Calculated properties

α-Na$_{2}$IrO$_{3}$ by r²SCAN0 -> theoretical E$_{gap}$ 2.11 eV [lab value: band gap 0.42 eV (Mott gap, approximate)]
Ba$_{2}$ZnV$_{2}$O$_{8}$ (P2$_{1}$/c) by LAK -> theoretical E$_{gap}$ 3.93 eV
Ba$_{2}$BiInS$_{5}$ (Cmc2$_{1}$), on the r2SCAN+rVV10 structure by hybrid DFT (HSE06) -> theoretical E$_{gap}$ 2.27 eV [lab value: band gap 1.55 eV]
corundum-type Rh$_{2}$O$_{3}$, on the r2SCAN structure by G0W0 from r²SCAN, plus r²SCAN's shift by spin-orbit coupling -> theoretical E$_{gap}$ 1.63 eV [lab value: band gap 1.4 eV (I)]
Na$_{2}$ZnGe$_{2}$S$_{6}$ (Cc), on the r2SCAN structure by QSGW with the vertex -> theoretical E$_{gap}$ 4.50 eV [lab value: band gap 3.25 eV]
IrS$_{2}$ (Pnma) by DFT-PBEsol -> theoretical E$_{gap}$ 0.50 eV [lab value: optical gap 0.9 eV (298 K)]
Cs$_{2}$CdGe$_{3}$Se$_{8}$ (P2$_{1}$2$_{1}$2$_{1}$) by rev-vdW-DF2 -> theoretical E$_{gap}$ 1.24 eV [lab value: band gap 2.49 eV (orthorhombic)]
alpha-Cd$_{3}$P$_{2}$ by HSEsol -> theoretical E$_{gap}$ 0.65 eV [lab value: band gap 0.5 eV (tetragonal, approximate value)]